{"formula": "MgTaNbO6", "sg": "P-421m, No. 113", "xc": "DFT-PBEsol", "mean atomic volume [Å3/atom]": 11.4}